With r2SCAN + defect scattering theory, we obtain for Al-site Cu (Cu_Al) in cubic Mo3Al intermetallic in Pm-3n, no. 223 (remark: not checked against measurements) a dilute-limit defect resistivity per at.% of 5.71 μΩ cm per at.%.
Calculations on hexagonal Si3N4 in P63/m, no. 176 (β-Si3N4 type, [2-1-10] tension, other stress components relaxed) with r²SCAN yield an elastic strain energy per atom under a tensile strain of 23.8% of 502.7 meV/atom and an elastic strain energy per atom under a tensile strain of 25% of 515.0 meV/atom.
With CCSD(T)//PBE0-D3(BJ), we obtain for the gas-phase reaction TeH(NEtMe) → Te + HNEtMe (remark: not checked against measurements; spin-orbit coupling is treated only roughly) an enthalpy of reaction at 298 K of 53.9 kJ mol⁻¹.
Calculations on the Al interstitial (Al_i) in c-Si (global-minimum configuration found for each charge state) with HSE06 yield a relaxation volume in charge state +1 with the Fermi level at the valence band maximum of 12.6 Å³, a trace of the relaxation volume tensor for q = +1, E_F at the CBM of 9.8 Å³, a strain derivative of the defect formation energy, dE_f/dε, for biaxial tension in the (001) plane, q = +1, E_F at the VBM of -97 meV/% and a formation energy change per unit tensile strain under [110] uniaxial stress, q = +1, E_F at the valence band maximum of -45 meV/%.
Calculations on the reaction MoOCl3* + H2 → MoHCl3(OH)* (with further changes of bonds) on OH-terminated a-HfO2 (6.7 groups/nm²) with MoOCl4 dissociatively chemisorbed as MoOCl3* + Cl* (1.19 nm² periodic slab, gas held at 10 Pa) with transition-state theory on r2SCAN+rVV10 (remark: not checked against measurements; one patch of a glass that a learned potential made; other bonds change too; the precursor's own reaction is doubtful; the reference surface relaxed to a lower form; with estimated vibrations) yield a lg(A/s⁻¹) for the forward reaction of the adsorbed reactant, T = 250 °C of 8.7 and a common logarithm of the forward reaction rate coefficient (per second, from the adsorbed state) at 250 °C of -7.9.
With a mean-field microkinetic model on r2SCAN+rVV10//rev-vdW-DF2 (worse than guessing on published processes), we obtain for thermal ALD of NiAl on Al/Ni-terminated NiAl(110) from Ni(Me-amd)2, then AlH3(N(CH3)3) (doses: 10 Pa for 2 s then 100 Pa for 10 s, with 5 s purges, Me-amd: N,N'-dimethylacetamidinate) (remark: this model missed its lab check; growth from the precursor alone may be false; the precursor already loosens a ligand as it lands; the model has no sink for the precursor's carbon, so any that stays limits growth; the cycles deposit an excess of the co-reactant's metal, off the film's composition, with solid AlN favoured; the amount may depend on the film's assumed reach; the co-reactant alone keeps depositing its own metal) a net GPC (Al, 300 °C) of 95000 atoms/nm² and a net GPC (Ni, 300 °C) of 3.5 atoms/nm².
Calculations on an O atom (of a hydroxyl; neighbours Ga at 1.95 Å (which has 5 O), Ga at 1.96 Å (5 O); H at 0.975 Å; 0.98 Å from the defect) at interstitial H (charge +1; as a hydroxyl; nearest metals Ga at 2.3 Å, Ga at 2.4 Å, Ga at 2.5 Å, Ga at 2.7 Å and Ga at 3.1 Å) in amorphous-phase Ga2O3 (spectral broadening 1 eV, measured ZnO peak used as the energy calibration standard) with r2SCAN with half a core hole (remark: not checked against measurements; a learned potential made the glass) yield a maximum cross-section σ_max of the 1st of 3 O K-edge absorption peaks of 0.84 Mb, an O K-edge XAS peak cross-section (peak 2 of 3) of 1.56 Mb and an O K-edge XANES peak cross-section (peak 3 of 3) of 0.95 Mb.
With r2SCAN+rVV10, we obtain for ZrO2:La (12.5 cat%) in the monoclinic P21/c phase with compensating V_O on 3.12% of sites (lattice-matched to the polar phase's (001) plane under 0% biaxial strain, own minimum-energy orientation, cation disorder from a single Zr28La4O62 SQS) a mean Z* of La of 4.30 e, a mean Z* of Zr of 5.25 e and a mean Z* of O of -2.65 e.
Calculations on dissociative electron attachment to gas-phase RuF2Cl yielding RuFCl⁻ + F with r2SCAN-D4//ωB97X-D3(BJ) (remark: not checked against measurements) yield a thermochemical threshold at 0 K of 1.53 eV.
With r2SCAN with semicore states, we obtain for a Ga atom (bonded to 4 O at 1.79 to 1.87 Å) in low-density non-crystalline InGaZnO4 (mass density 5.53 g/cm³) (non-defective cell, melt-quench realization 3) (remark: such values missed their lab check; a learned potential made the glass) a NQCC C_Q for Ga-71 of -18.4 MHz.
With rev-vdW-DF2//r2SCAN+rVV10, we obtain for the reaction CH3O3S* + H2O → MeSO3H + OH* at a full inhibitor layer of methanesulfonic acid (bound by MeSO3H + OH* → CH3SO3* + H2O; 3.4 per nm²) on amorphous SiO2 with 4.1×10¹⁴ OH/cm² (lateral cell area: 1.45 nm²) (remark: r2SCAN+rVV10 missed its lab check on layers' densities and losses; one patch of a glass that a learned potential made; the slab has a lower form) a transition-state energy relative to the adsorbed state of 0.97 eV, a TS energy relative to separated reactants of 0.43 eV, an adsorbed-product state energy with respect to the isolated reactants of -0.15 eV, a ΔE_r for non-interacting reactants going to non-interacting products of 0.43 eV, an energy of the separated products relative to the separated reactants, with surface annealing of 0.18 eV and a desorption energy of the gaseous by-product of 0.58 eV.
Calculations on Al-site Ni (Ni_Al) in wurtzite AlN in P63mc, no. 186 with DD-RSH-CAM (remark: this method missed its lab check) yield a most positive thermodynamically stable charge state of 1 e and a lowest stable charge state of -1 e.